Simulation summary

- GeSb2SeTe3, two-dimensional crystal, uniaxial strain of +3.6% in the sheet plane, transverse to the shortest primitive vector: PBE (remark: doubtful) electron affinity 5.49 eV
- CoNiTe2 (space group P-3m1): PBE lowest optical phonon at the zone centre (negative if imaginary) 89.87 cm⁻¹
- monoclinic As4CsFe4Sr (space group C2/m, no. 12): SevenNet-l3i5 (machine-learned potential) bulk modulus 64 GPa
- Ga2NAs (space group R3m), +0.75% uniaxial strain along [1-100]: PBE lattice constant a 3.653 Å, lattice constant c 18.26 Å, density 5.420 g/cm³, mean distance to the nearest neighbour 2.117 Å, shortest distance from Ga to its first shell of neighbours 1.966 Å, longest distance from Ga to its first shell of neighbours 2.185 Å
- HfSn3O8 (space group C2/m): r2SCAN (remark: doubtful: it includes the strain energy of another functional's geometry) formation energy -2.32 eV/atom
- cubic perovskite cesium calcium fluoride: PBEsol static dielectric constant 9.7
- trigonal AuCo2In2 (space group P3m1, no. 156): PET-OMat-S (machine-learned potential) elastic constant C44 34.35 GPa
- hexagonal MnMoN2 (space group P-6m2, no. 187), 6 GPa: PBEsol density of states within about 0.4 eV of the Fermi level 0.477 states/eV per atom, largest spin moment on one atom 1.952 μB
- tetragonal SiTa (space group I-4m2, no. 119): LDA density of states within about 0.2 eV of the Fermi level 0.508 states/eV per atom
- HfSiC2 (space group P63mc): SCAN hole mass (harmonic mean over directions) 1.223 m_e
- orthorhombic barium nitridoborate (space group P2_12_12_1, no. 19), (001) plane strained biaxially by +2.4%: PBE0@PBE calculated band gap 4.37 eV
- AlIn3N2As2 (space group Pm): PBE calculated band gap 0.00 eV